{"formula": "AlVO3", "sg": "R3c", "xc": "HSE06 fit to orders, Monte Carlo", "Curie temperature by the fit to orders in HSE06 [K]": 43}
{"formula": "TaV3O8", "sg": "#5", "case": "transition: Curie", "xc": "HSE06 fit to orders, Monte Carlo", "Curie temperature by the fit to orders in HSE06 [K]": 77}